Simulation summary

The (010) surface of SiBrCl (Cmcm) was studied in r2SCAN+rVV10, where its surface energy γ equals 0.0 J m⁻².

L12 Cu3Ag (Pm-3m) was studied in DFT (r2SCAN), where its theoretical density equals 9.58 g/cm3, its E_hull (compound itself excluded from the hull) equals 101 meV/atom, its cohesive energy equals 3.54 eV per atom and its N(E_F) equals 0.29 per eV per atom.

Within derived from r2SCAN, and from the RPA on the lowest face (on RPBE's orbitals, with r2SCAN's relaxation), Ba₃Y₂O₅F₂ (No. 139) is found to have a K_Ic (Griffith, RPA) of 0.3 MPa √m.

BeZnSi₂P₄ (No. 82) was studied in r2SCAN+rVV10, where its modulus of elasticity in shear equals 67 GPa and its elastic modulus (E) equals 164 GPa.

MgCuGe (No. 129) was studied in DFT (r2SCAN), where its theoretical density equals 5.45 g/cm3, its E_hull (compound itself excluded from the hull) equals 7 meV/atom, its cohesive energy equals 3.35 eV per atom and its N(E_F) equals 0.28 per eV per atom.

Within DFT (r2SCAN), NiFe₄Te₄ (No. 87) is found to have a modulus of elasticity in shear of 24 GPa and an elastic modulus (E) of 64 GPa.

Rb₃Mg₂ZnAs₃ (001) (No. 59) was studied in r2SCAN+rVV10, where its semilocal ionisation potential IP = E_vac − E_V equals 1.57 eV and its depth of the conduction band minimum below the vacuum level in semilocal DFT equals 0.08 eV.

TaNiGa (No. 62) was studied in DFT (r2SCAN), where its modulus of elasticity in shear equals 95 GPa and its elastic modulus (E) equals 246 GPa.

Pt₅Ag₁₀Sn (No. 166) was studied in a learned potential, on a structure that the potential relaxed and DFT didn't, where its mean atomic volume of the structure optimised with a machine-learned potential and not with DFT equals 16.14 Å³/atom, its MLFF formation energy E_form of the MLFF-optimised structure without DFT re-optimisation equals -0.057 eV per atom and its ΔE_MLIP vs. competing phases (MLIP-relaxed, not DFT-relaxed) equals 58 meV/atom.

La₂ON (0001) (No. 166) was studied in DFT (r2SCAN), where its surface energy γ equals 1.1 J m⁻².

A N-site vacancy in ZnIn₃Al₃SnN₈ (No. 1) was studied in a hydrogen-like model (on r2SCAN+rVV10's band mass) (remark: a hydrogen-like estimate), where its E_C − E_D (DD-RSH-CAM) equals 0.02 eV.

triclinic CaGe₂O₅ was studied in hybrid DFT (HSE06), where its computed energy gap equals 4.6 eV.

Ag₄HgGe₂S₇ (No. 9) was studied in hybrid DFT (HSE06), where its magnetic moment per atom equals 0.0 Bohr magnetons per atom.

Within DFT (r2SCAN), Cs₂Zr₂₇Bi₁₈N₁₈ (No. 12) is found to have a mean atomic volume of 23 Å³/atom.

SrCu₂Si (131) (No. 63) was studied in DFT (r2SCAN), where its surface energy γ equals 0.9 J m⁻².

BaGaTh₆N₄ (No. 123) was studied in DFT (r2SCAN), where its heat of formation equals -1.1 eV per atom.